[HSE] wurtzite AlN (P6_3mc, no. 186), defect pair of substitutional calcium on the aluminum site and substitutional zinc on the aluminum site, charge -1, spin 1/2, about Cs symmetry, nucleus: Al with 4 N at 1.87 to 1.90 Å, 4.5 Å from the atom with the most spin, mean of 2 alike: ²⁷Al quadrupolar coupling constant = 2.46 MHz, η_EFG = 0.78, spin density integrated over the atom's Voronoi cell = 0.003 electrons, local p-channel spin population (PAW-sphere projection) = 0.002 electrons, d-orbital spin population in the atom's PAW sphere = 0.001 electrons
[HSE] sapphire (Al2O3), defect pair of substitutional chlorine on the oxygen site and substitutional zinc on the aluminum site, charge +1, spin 1/2, about C1 symmetry, nucleus: Al with 5 O at 1.78 to 2.03 Å and 1 Cl at 2.25 Å, 2.03 Å from the atom with the most spin (remark: the sign means little, as η is near 1): ²⁷Al quadrupolar coupling constant = 5.23 MHz, η_EFG = 0.98